Computed values

TiSi₃C₄ (P-4m2, no. 115), -2% biaxial strain in the (001) plane
functional: LDA
computed smallest direct gap: 1.251 eV

rock-salt BaS (Fm-3m)
functional: GW (G₀W₀@PBE)
computed smallest direct gap: 3.589 eV
experimental value: smallest direct gap 3.94 eV (NaCl type, single crystal, 2 K, direct gap at X point)

α-Li₂O, +1.5% shear strain between [001] and [110]
functional: GW (G₀W₀@PBE)
computed smallest direct gap: 7.845 eV

AlBAs2 (P-4m2)
functional: HSE06@PBE
computed smallest direct gap: 1.371 eV